AlN(0001), with NH2 on three in four of the top Al atoms and NH3 on the rest, (cyclopentadienyl)trimethoxohafnium adsorbed, 1.00 nm² cell by HSE06-D3(BJ)//r²SCAN+rVV10 (remark: not checked against measurements; the polar slab has an unscreened field) → molecular adsorption energy (negative if bound) -0.80 eV
pristine amorphous Al2O3, bis(ethylcyclopentadienyl)ruthenium adsorbed on a full inhibitor layer of (dimethylamino)trimethylsilane (bound by SiMe3(NMe2) → SiC4H12N* + CH3*; 0.9 per nm²), 1.11 nm² cell by r²SCAN+rVV10 (remark: not checked against measurements; one patch of a glass that a learned potential made) → molecular adsorption energy (negative if bound) -1.22 eV
non-crystalline SiO2 with 4.1 surface OH groups per square nanometer, HfCl4 adsorbed on a full inhibitor layer of CF3COOH (bound by CF3COOH + OH* → C2O2F3* + H2O; 3.4 per nm²), 1.45 nm² cell by optB88-vdW//r²SCAN+rVV10 (remark: not checked against measurements; one patch of a glass that a learned potential made; the slab has a lower form) → molecular adsorption energy (negative if bound) -0.77 eV
amorphous Si3N4 with 4.3 NH2 and 4.3 NH per nm², tricarbonyl(trimethylenemethane)ruthenium adsorbed on a full inhibitor layer of CF3COOH (bound by CF3COOH + NH2* → C2O2F3* + NH3; 3.4 per nm²), less one molecule per cell,, 1.16 nm² cell by ωB97M-V//r²SCAN+rVV10 (remark: not checked against measurements; one patch of a glass that a learned potential made; the slab has a lower form) → molecular adsorption energy (negative if bound) -0.78 eV
non-crystalline TiO2 with 4.1 surface OH groups per square nanometer, bis(dimethylamino)dimethylsilane adsorbed, 1.46 nm² cell by HSE06-D3(BJ)//r²SCAN+rVV10 (remark: not checked against measurements; one patch of a glass that a learned potential made) → molecular adsorption energy (negative if bound) -1.32 eV
bare C54-TiSi2(001), tricarbonyl(trimethylenemethane)ruthenium adsorbed on a full inhibitor layer of butylphosphonic acid (bound by BuPO3H2 → PC4H10O3* + H*; 3.8 per nm²), less one molecule per cell,, 1.57 nm² cell by optB88-vdW//r²SCAN+rVV10 (remark: not checked against measurements; the slab has a lower form) → molecular adsorption energy (negative if bound) -1.01 eV
non-crystalline HfO2 with 6.7 surface OH groups per square nanometer, dichlorobis(cyclopentadienyl)hafnium adsorbed on a full inhibitor layer of butanethiol (bound by BuSH + OH* → C4H9S* + H2O; 3.3 per nm²), 1.19 nm² cell by optB88-vdW//r²SCAN+rVV10 (remark: not checked against measurements; one patch of a glass that a learned potential made) → molecular adsorption energy (negative if bound) -1.03 eV
clean (110) surface of tungsten, tetrakis(dimethylamido)molybdenum adsorbed on a full inhibitor layer of acetic acid (bound by AcOH → C2H3O2* + ½ H2; 7.4 per nm²), 1.48 nm² cell by optB88-vdW//r²SCAN+rVV10 (remark: not checked against measurements) → molecular adsorption energy (negative if bound) -0.72 eV
bare Ru(0001), Hf(NO3)4 adsorbed on a full inhibitor layer of bis(dimethylamino)dimethylsilane (bound by SiMe2(NMe2)2 → SiC6H17N2* + ½ H2; 1.9 per nm²), 1.57 nm² cell by rev-vdW-DF2//r²SCAN+rVV10 (remark: not checked against measurements; the inhibitors move aside, over an unknown barrier) → molecular adsorption energy (negative if bound) -2.25 eV
clean (111) surface of copper, dichlorobis(cyclopentadienyl)hafnium adsorbed on a full inhibitor layer of butanethiol (bound by BuSH → C4H9S* + ½ H2; 6.1 per nm²), less one molecule per cell,, 1.48 nm² cell by rev-vdW-DF2//r²SCAN+rVV10 (remark: not checked against measurements) → molecular adsorption energy (negative if bound) -0.53 eV
monoclinic ZrO2(-111), hydroxylated (4.5 bridging OH per nm²), bis(ethylcyclopentadienyl)ruthenium adsorbed on a full inhibitor layer of ethanol (bound by EtOH + OH* → C2H5O* + H2O; 4.5 per nm²), less one molecule per cell,, 1.33 nm² cell by r²SCAN+rVV10 (remark: not checked against measurements) → molecular adsorption energy (negative if bound) -0.91 eV
pristine TiN(100), bis(ethylcyclopentadienyl)ruthenium adsorbed on a full inhibitor layer of 3-hexyne (bound by hexyne → C6H9* + ½ H2; 2.8 per nm²), 1.78 nm² cell by rev-vdW-DF2//r²SCAN+rVV10 (remark: not checked against measurements; its electronic state is in doubt) → molecular adsorption energy (negative if bound) -0.66 eV
clean (110) surface of molybdenum, MoCl5 adsorbed on a full inhibitor layer of pyrrole (bound by pyrrole → C4H4N* + ½ H2; 4.6 per nm²), less one molecule per cell,, 1.54 nm² cell by optB88-vdW//r²SCAN+rVV10 (remark: not checked against measurements; the inhibitors move aside, over an unknown barrier) → molecular adsorption energy (negative if bound) -3.08 eV
bare Co(0001), tricarbonyl(trimethylenemethane)ruthenium adsorbed on a full inhibitor layer of 3-hexyne (bound by hexyne → C6H9* + ½ H2; 3.4 per nm²), 1.47 nm² cell by rev-vdW-DF2//r²SCAN+rVV10 (remark: not checked against measurements) → molecular adsorption energy (negative if bound) -0.41 eV
4H-SiC(0001) slab with every top-layer silicon atom terminated by one hydrogen atom, (dimethylamino)trimethylsilane adsorbed, 0.98 nm² cell by optB88-vdW//r²SCAN+rVV10 (remark: not checked against measurements; on the hexagonally stacked one of this polytype's two terraces) → molecular adsorption energy (negative if bound) -0.58 eV
Cu2O(100) with 5.6 bridging OH/nm² (model of native copper oxide), tetrakis(dimethylamido)zirconium adsorbed, 1.43 nm² cell by r²SCAN+rVV10 (remark: not checked against measurements; includes a rearrangement of the surface) → molecular adsorption energy (negative if bound) -1.81 eV
Si(100)-(2×1):H with one H per dimer atom, GeCl4 adsorbed, 1.18 nm² cell by HSE06-D3(BJ)//r²SCAN+rVV10 (remark: not checked against measurements) → molecular adsorption energy (negative if bound) -0.49 eV